Computed values

At the r²SCAN+D3(BJ) level, ZrSb2O6F2 in P-3m1 shows a hole effective mass (harmonic mean over directions) of 2.680 m_e.